{"formula": "ZrTiC₂", "sg": "R3̄m", "case": "dilute solid solution of nitrogen", "xc": "DFT (PBEsol)", "enthalpy of solution of N substituting for C [eV]": -3.21, "ΔH_sol(N on C site) at saturation [eV]": -0.03, "misfit volume of substitutional nitrogen on the carbon sublattice [Å3]": -1.4}
{"formula": "Nb2C", "sg": "P-3m1", "case": "dilute N solute", "xc": "r2SCAN meta-GGA", "enthalpy of solution of N substituting for C [eV]": -2.99, "ΔH_sol(N on C site) at saturation [eV]": 0.17, "misfit volume of substitutional nitrogen on the carbon sublattice [Å3]": -1.2}
{"formula": "Hf₅Al₂C₃", "sg": "R3̄m", "case": "dilute solid solution of nitrogen", "xc": "r2SCAN meta-GGA", "enthalpy of solution of N substituting for C [eV]": -3.75, "ΔH_sol(N on C site) at saturation [eV]": 0.04, "misfit volume of substitutional nitrogen on the carbon sublattice [Å3]": -3.1}
{"formula": "TaNb5C4", "sg": "C2/m", "case": "dilute N solute", "xc": "r2SCAN meta-GGA", "enthalpy of solution of N substituting for C [eV]": -2.39, "ΔH_sol(N on C site) at saturation [eV]": 0.18, "misfit volume of substitutional nitrogen on the carbon sublattice [Å3]": -1.4}